Computed values

silylated a-SiO₂ (OSiMe3: 2.1 nm⁻², OH: 2.1 nm⁻²), etch step (*O)3Si(OH) + HF(g) + HF(g) → (*O)3SiF + HF(g) + H2O(g) (HF replacing OH, with a second HF as the proton's relay), at the Si that starts bonded to O at 1.60, O at 1.61, O at 1.62 and O at 1.65 Å, whose 1.62 Å bond breaks, 1.45 nm² cell
functional: r²SCAN+rVV10
remark: one patch of a glass that a learned potential made; one site of one small amorphous model
vacuum-aligned HOMO level of the starting slab: -7.00 eV
slab LUMO energy vs. vacuum before the reaction step: -1.40 eV
highest occupied eigenvalue of the reacted slab, referenced to the vacuum level, with no gas-phase products present: -6.84 eV
E_LUMO of the reacted slab (E_vac = 0, any gas product removed): -1.28 eV